amorphous Ga-Zn oxide (Ga:Zn = 1:1), hydroxyl's O at interstitial H (charge -1; with two electrons trapped on metals) | r2SCAN ΔSCF (remark: a learned potential made the glass; some sites may ionize in a larger cell; most sites include a lasting rearrangement of the glass; most sites are probably less stable than at charge +1) | O 1s binding energy shift scatter (1σ, 8 sites) 0.29 eV
amorphous InGaO_x (In/Ga = 1/1), O atom (of those within 4 Å) whose 1s level changes most at an O vacancy holding one H (charge +1) | LAK ΔSCF on r2SCAN geometries (remark: not checked against measurements; a learned potential made the glass; some sites include a lasting rearrangement of the glass) | O 1s binding energy shift scatter (1σ, 12 sites) 0.27 eV
amorphous In-Ga-Zn-O (In:Ga:Zn = 4:2:3), O atom (of those within 4 Å) whose 1s level changes most at an O vacancy holding one H (charge +1) | HSE06 ΔSCF on r2SCAN geometries (remark: not checked against measurements; a learned potential made the glass; some sites include a lasting rearrangement of the glass) | O 1s binding energy shift scatter (1σ, 18 sites) 0.36 eV
amorphous InZnO_x (In/Zn = 2/1), O atom (of those within 4 Å) whose 1s level changes most at an O vacancy (charge +2) | HSE06 ΔSCF on r2SCAN geometries (remark: not checked against measurements; a learned potential made the glass; some sites include a lasting rearrangement of the glass) | O 1s binding energy shift scatter (1σ, 8 sites) 0.38 eV
amorphous InGaO_x (In/Ga = 2/1), hydroxyl's O at interstitial H (charge -1; with two electrons trapped on metals) | r2SCAN ΔSCF (remark: a learned potential made the glass; some sites may ionize in a larger cell; some sites aren't minima in HSE06; some sites include a lasting rearrangement of the glass; most sites are probably less stable than at charge +1) | O 1s binding energy shift scatter (1σ, 8 sites) 0.73 eV
melt-quenched amorphous InGaZnO₄ (quench rate 3 K/ps), O atom (of those within 4 Å) whose 1s level changes most at an O vacancy holding one H (charge +1) | HSE06 ΔSCF on r2SCAN geometries (remark: not checked against measurements; a learned potential made the glass; some sites include a lasting rearrangement of the glass) | O 1s binding energy shift scatter (1σ, 21 sites) 0.50 eV
amorphous GaZnO_x (Ga/Zn = 1/5), O atom (of those within 4 Å) whose 1s level changes most at an O vacancy (charge +2) | HSE06 ΔSCF on r2SCAN geometries (remark: not checked against measurements; a learned potential made the glass; some sites include a lasting rearrangement of the glass) | O 1s binding energy shift scatter (1σ, 8 sites) 0.68 eV
amorphous InZnO_x (In/Zn = 5/1), O atom (of those within 4 Å) whose 1s level changes most at interstitial H (charge -1) | r2SCAN ΔSCF (remark: not checked against measurements; a learned potential made the glass; some sites include a lasting rearrangement of the glass; most sites probably have a lower form) | O 1s binding energy shift scatter (1σ, 8 sites) 0.29 eV
am-Ga₂O₃, hydroxyl's O at an O vacancy holding two H (charge +2) | r2SCAN ΔSCF (remark: a learned potential made the glass) | O 1s binding energy shift scatter (1σ, 4 sites) 0.23 eV
amorphous In-Ga-Zn-O (In:Ga:Zn = 2:1:1), hydroxyl's O at an O vacancy holding two H (charge +2) | LAK ΔSCF on r2SCAN geometries (remark: a learned potential made the glass; some sites include a lasting rearrangement of the glass) | O 1s binding energy shift scatter (1σ, 7 sites) 0.39 eV
amorphous In-Ga-Zn-O (In:Ga:Zn = 10:1:1), hydroxyl's O at an O vacancy holding two H (charge +2) | HSE06 ΔSCF on r2SCAN geometries (remark: a learned potential made the glass) | O 1s binding energy shift scatter (1σ, 4 sites) 0.28 eV
amorphous In-Ga oxide (In:Ga = 1:2), O atom (of those within 4 Å) whose 1s level changes most at an O vacancy (charge +2) | r2SCAN ΔSCF (remark: not checked against measurements; a learned potential made the glass; some sites include a lasting rearrangement of the glass) | O 1s binding energy shift scatter (1σ, 8 sites) 0.51 eV
amorphous In2O3, O atom (of those within 4 Å) whose 1s level changes most at interstitial H (charge -1) | HSE06 ΔSCF on r2SCAN geometries (remark: not checked against measurements; a learned potential made the glass; some sites include a lasting rearrangement of the glass; most sites probably have a lower form) | O 1s binding energy shift scatter (1σ, 16 sites) 0.26 eV
amorphous InZnO_x (In/Zn = 1/3), hydroxyl's O at an O vacancy holding two H (charge +2) | HSE06 ΔSCF on r2SCAN geometries (remark: a learned potential made the glass) | O 1s binding energy shift scatter (1σ, 4 sites) 0.12 eV
amorphous InZnO_x (In/Zn = 1/5), O atom (of those within 4 Å) whose 1s level changes most at interstitial H (charge -1) | LAK ΔSCF on r2SCAN geometries (remark: not checked against measurements; a learned potential made the glass; most sites probably have a lower form) | O 1s binding energy shift scatter (1σ, 8 sites) 0.32 eV
amorphous GaZnO_x (Ga/Zn = 5/1), O atom (of those within 4 Å) whose 1s level changes most at an O vacancy holding one H (charge -1; with two electrons trapped on metals) | HSE06 ΔSCF on r2SCAN geometries (remark: not checked against measurements; a learned potential made the glass; most sites are probably less stable than at charge +1) | O 1s binding energy shift scatter (1σ, 6 sites) 0.57 eV
amorphous In-Ga-Zn oxide (In:Ga:Zn = 2:2:1), hydroxyl's O at interstitial H (charge +1) | r2SCAN ΔSCF (remark: a learned potential made the glass; some sites include a lasting rearrangement of the glass) | O 1s binding energy shift scatter (1σ, 32 sites) 0.36 eV
amorphous In-Ga-Zn-O (In:Ga:Zn = 2:1:2), O atom (of those within 4 Å) whose 1s level changes most at an O vacancy (charge +2) | r2SCAN ΔSCF (remark: not checked against measurements; a learned potential made the glass; some sites include a lasting rearrangement of the glass) | O 1s binding energy shift scatter (1σ, 16 sites) 0.50 eV
amorphous InGaO_x (In/Ga = 3/1), O atom (of those within 4 Å) whose 1s level changes most at an O vacancy (charge +2) | HSE06 ΔSCF on r2SCAN geometries (remark: not checked against measurements; a learned potential made the glass; some sites include a lasting rearrangement of the glass) | O 1s binding energy shift scatter (1σ, 16 sites) 0.35 eV
amorphous In-Ga-Zn oxide (In:Ga:Zn = 2:3:1), hydroxyl's O at interstitial H (charge -1; with two electrons trapped on metals) | LAK ΔSCF on r2SCAN geometries (remark: a learned potential made the glass; some sites may ionize in a larger cell; some sites include a lasting rearrangement of the glass; most sites are probably less stable than at charge +1) | O 1s binding energy shift scatter (1σ, 8 sites) 0.38 eV
amorphous In-Ga-Zn-O (In:Ga:Zn = 3:1:2), hydroxyl's O at interstitial H (charge +1) | HSE06 ΔSCF on r2SCAN geometries (remark: a learned potential made the glass; some sites aren't minima in HSE06; some sites include a lasting rearrangement of the glass) | O 1s binding energy shift scatter (1σ, 22 sites) 0.36 eV
amorphous Ga-Zn oxide (Ga:Zn = 1:2), O atom (of those within 4 Å) whose 1s level changes most at an O vacancy holding one H (charge -1; with two electrons trapped on metals) | r2SCAN ΔSCF (remark: not checked against measurements; a learned potential made the glass; some sites may ionize in a larger cell; some sites include a lasting rearrangement of the glass; most sites are probably less stable than at charge +1) | O 1s binding energy shift scatter (1σ, 5 sites) 0.42 eV
amorphous In-Ga-Zn-O (In:Ga:Zn = 3:1:1), O atom (of those within 4 Å) whose 1s level changes most at an O vacancy holding one H (charge -1; with two electrons trapped on metals) | LAK ΔSCF on r2SCAN geometries (remark: not checked against measurements; a learned potential made the glass; most sites may ionize in a larger cell; some sites include a lasting rearrangement of the glass; most sites are probably less stable than at charge +1) | O 1s binding energy shift scatter (1σ, 9 sites) 0.53 eV
amorphous In-Ga-Zn-O (In:Ga:Zn = 1:3:6), O atom (of those within 4 Å) whose 1s level changes most at an O vacancy holding one H (charge -1; with two electrons trapped on metals) | LAK ΔSCF on r2SCAN geometries (remark: not checked against measurements; a learned potential made the glass; some sites may ionize in a larger cell; some sites aren't minima in HSE06; some sites include a lasting rearrangement of the glass; most sites are probably less stable than at charge +1) | O 1s binding energy shift scatter (1σ, 12 sites) 0.45 eV